Simulation summary

ScMnP (scandium manganese phosphide) (space group P-62m) / r2SCAN + SOC / orbital moments (spins along c, Mn) 0.013 μB / orbital moments (spins along a, Sc) -0.005 μB / orbital moments (spins along a, Mn) 0.012 μB
YFeO3 (space group P63/mmc) / r2SCAN + SOC / orbital moments (spins along c, Fe) 0.020 μB / orbital moments (spins along a, Fe) 0.016 μB